At the r2SCAN meta-GGA level, an isolated Cu solute atom in D03 Fe₃Co shows a solution enthalpy ΔH_sol of copper of 0.50 eV, an E_sol(Cu) at the solubility limit of 0.50 eV, a Cu-induced volume change per dopant atom of 0.7 Å3 and a heat of solution at saturation minus that from the element of 0.00 eV.
According to r2SCAN meta-GGA, an isolated Cu solute atom in HfZr₂WC₄ (space group P6₃/mmc) has a solution enthalpy ΔH_sol of copper of 2.75 eV, an E_sol(Cu) at the solubility limit of 2.75 eV, a Cu-induced volume change per dopant atom of 10.6 Å3 and a heat of solution at saturation minus that from the element of 0.00 eV.
At the r2SCAN meta-GGA level, an isolated Cu solute atom in Hf₂Al₄Si₂C₇ (space group R3̄m) shows a solution enthalpy ΔH_sol of copper of 1.39 eV, an E_sol(Cu) at the solubility limit of 1.55 eV, a Cu-induced volume change per dopant atom of 5.6 Å3 and a heat of solution at saturation minus that from the element of 0.16 eV.
According to r2SCAN meta-GGA, an isolated Cu solute atom in TaW₂Mo (space group C2/m) has a solution enthalpy ΔH_sol of copper of 1.73 eV, an E_sol(Cu) at the solubility limit of 1.73 eV, a Cu-induced volume change per dopant atom of -2.2 Å3 and a heat of solution at saturation minus that from the element of 0.00 eV.
At the r2SCAN meta-GGA level, an isolated Cu solute atom in rocksalt HfN (space group Fm3̄m) shows a solution enthalpy ΔH_sol of copper of 2.11 eV, an E_sol(Cu) at the solubility limit of 2.11 eV, a Cu-induced volume change per dopant atom of -0.7 Å3 and a heat of solution at saturation minus that from the element of 0.00 eV.
At the r2SCAN meta-GGA level, a dilute Cu solute in Ti2CN (space group I41/amd) shows a solution enthalpy ΔH_sol of copper of 3.01 eV, an E_sol(Cu) at the solubility limit of 3.01 eV, a Cu-induced volume change per dopant atom of 10.3 Å3 and a heat of solution at saturation minus that from the element of 0.00 eV.
At the r2SCAN meta-GGA level, an isolated Cu solute atom in HfNb₂C₃ (space group P3̄m1) shows a solution enthalpy ΔH_sol of copper of 2.52 eV, an E_sol(Cu) at the solubility limit of 2.52 eV, a Cu-induced volume change per dopant atom of 8.6 Å3 and a heat of solution at saturation minus that from the element of 0.00 eV.
At the r2SCAN meta-GGA level, an isolated Cu solute atom in Ta₆BCN (space group P312) shows a solution enthalpy ΔH_sol of copper of 2.91 eV, an E_sol(Cu) at the solubility limit of 3.07 eV, a Cu-induced volume change per dopant atom of -2.5 Å3 and a heat of solution at saturation minus that from the element of 0.15 eV.
At the r2SCAN meta-GGA level, an isolated Cu solute atom in VFeB₆ (space group Pmn2₁) shows a solution enthalpy ΔH_sol of copper of 1.32 eV, an E_sol(Cu) at the solubility limit of 1.32 eV, a Cu-induced volume change per dopant atom of 1.4 Å3 and a heat of solution at saturation minus that from the element of 0.00 eV.
According to r2SCAN meta-GGA, a dilute Cu solute in Zr3WC4 (space group P63/mmc) has a solution enthalpy ΔH_sol of copper of 2.61 eV, an E_sol(Cu) at the solubility limit of 2.61 eV, a Cu-induced volume change per dopant atom of 10.8 Å3 and a heat of solution at saturation minus that from the element of 0.00 eV.